Simulation summary

A surface Ru atom (bonded to O and 9 Ru; 1.1 Å below the surface's top heavy atom; one of 12 alike) of (0001) face of ruthenium with 25% of its hcp hollows filled by oxygen in a 2×2 superstructure was studied in r2SCAN ΔSCF on r2SCAN+rVV10 geometries, where its Ru 3d5/2 XPS peak position on a Fermi-referenced binding-energy scale calibrated with one measured line equals 280.10 eV, its Ru 3d5/2 binding energy shift relative to the substrate peak equals 0.10 eV, its Ru 3d5/2 BE shift from the substrate line (initial-state part only) equals 0.16 eV and its final-state contribution to the Ru 3d5/2 core-level shift relative to the substrate peak equals -0.06 eV.